DFT results

Within r²SCAN with HSE06 band edges, a NbIr contact to CdZnTe₂(001) (remark: this method failed its lab check) is found to have an n-type Schottky barrier of 0.83 eV and a p-type Schottky barrier of 0.65 eV.